With r2SCAN+rVV10, we obtain for a cell of 16 MgO formula units in the NaCl structure with 1 Be substituting for Mg (Cm phase under -2% (111) epitaxial strain) (remark: not checked against measurements) a Be effective coordination number of 3, a maximum deviation of beryllium from its ideal crystallographic position of 0.54 angstrom and a maximum deviation of oxygen from its ideal crystallographic position of 0.13 angstrom.

With r2SCAN+rVV10, we obtain for tetragonal P42/nmc Hf0.5Zr0.5O2 with Be substituting 3.12% of the cation sites and charge-compensating vacancies on 1.56% of the O sites (epitaxially strained to the (111) plane of the polar phase at 0% biaxial strain, in its own lowest-energy orientation, single Zr16Hf15BeO63 SQS) (remark: the tetragonal cell is distorted, and is tetragonal only on average) an effective coordination number of beryllium of 3.8, a mean bond length around Be of 1.660 angstrom, an effective coordination number of hafnium of 6.6, a mean bond length around Hf of 2.131 angstrom, an effective coordination number of zirconium of 6.6 and a mean bond length around Zr of 2.147 angstrom.

With r2SCAN+rVV10, we obtain for Be:ZrO2 in the antipolar Pbca phase, 3.12 cation% Be, with compensating V_O on 1.56% of O sites (relaxed lattice parameters and positions (zero stress), one Zr31BeO63 SQS, no configurational averaging) an effective coordination number of beryllium of 3.0, a mean bond length around Be of 1.569 angstrom, an effective coordination number of zirconium of 6.7, a mean bond length around Zr of 2.145 angstrom, an effective coordination number of oxygen of 3.3 and a mean bond length around O of 2.115 angstrom.

With r2SCAN+rVV10, we obtain for a cell of 16 MgO formula units in the NaCl structure with 1 Be substituting for Mg (epitaxial (111) film fully strained on VN, monoclinic Cm phase) (remark: not checked against measurements) a Be effective coordination number of 3, a maximum deviation of beryllium from its ideal crystallographic position of 0.54 angstrom and a maximum deviation of oxygen from its ideal crystallographic position of 0.13 angstrom.

With r2SCAN+rVV10, we obtain for a (001) MgO/BeO superlattice in the rock-salt structure (bilayer period of 1 + 1 cation planes, mechanically free, symmetry P21) (remark: not checked against measurements; the rock-salt cell is probably only metastable) a Be effective coordination number of 3, a maximum deviation of beryllium from its ideal crystallographic position of 0.78 angstrom and a maximum deviation of oxygen from its ideal crystallographic position of 0.27 angstrom.